{"compound": "Ir10VTa", "space_group": "C2/m", "method": "mBEEF", "energy of formation [eV/atom]": -0.39}
{"compound": "NbTaAu2Ag4Se3S5", "space_group": "Pm", "method": "PBEsol", "energy of formation [eV/atom]": -0.42}
{"compound": "In2Zn3O6", "space_group": "R3m", "system": "+3% biaxial (0001) strain at constant perpendicular cell length", "method": "r²SCAN", "remark": "without LO-TO splitting", "top optical phonon [cm-1]": 620}
{"compound": "BaSrSn2N4", "space_group": "I-4", "system": "-0.5% uniaxial strain along [110]", "method": "r²SCAN", "remark": "without LO-TO splitting", "top optical phonon [cm-1]": 677}
{"compound": "Pb4Cd2S3Se3", "space_group": "C2/m", "method": "MACE-MPA-0 (machine-learned potential)", "remark": "without LO-TO splitting", "top optical phonon [cm-1]": 210}
{"compound": "BiIn4", "space_group": "P-3m1", "system": "uniaxial [1-100] strain of +1.6%", "method": "LDA", "theoretical band gap [eV]": 0.00}
{"compound": "Al2Pt2AgLa", "space_group": "Cccm", "method": "r²SCAN", "lowest optical phonon at the zone centre (negative if imaginary) [cm⁻¹]": 21.17}
{"compound": "MoV2TaSe6", "space_group": "R3", "system": "at 5 GPa", "method": "PBEsol", "net moment [μB/atom]": 0.12}
{"compound": "PbCuSc", "space_group": "F-43m", "method": "LDA", "lowest optical phonon at the zone centre (negative if imaginary) [cm⁻¹]": 173.3}
{"compound": "Ni5Mn", "space_group": "Cmmm", "method": "LDA", "remark": "doubtful: it includes the strain energy of another functional's geometry", "energy of formation [eV/atom]": 0.02}
{"compound": "Ga2PN", "space_group": "P3m1", "method": "r²SCAN", "volume [Å³/atom]": 15.6}
{"compound": "Rb2K3AuO2Te", "space_group": "Pmm2", "method": "SCAN+rVV10", "energy of formation [eV/atom]": -1.23}
{"compound": "SnCdAg2S2Se2", "space_group": "Fmm2", "method": "LAK", "remark": "doubtful: it includes the strain energy of another functional's geometry", "energy of formation [eV/atom]": -0.51}
{"compound": "Cs2SCl4IBr", "space_group": "I4mm", "method": "MACE-MPA-0 (machine-learned potential)", "lowest optical phonon at the zone centre (negative if imaginary) [cm⁻¹]": 16.09}
{"compound": "CdTi2", "space_group": "I4/mmm", "method": "AM05", "remark": "without LO-TO splitting", "top optical phonon [cm-1]": 279}
{"compound": "In4NP2Bi", "space_group": "P3m1", "method": "SCAN", "remark": "doubtful: it includes the strain energy of another functional's geometry", "energy of formation [eV/atom]": 0.02}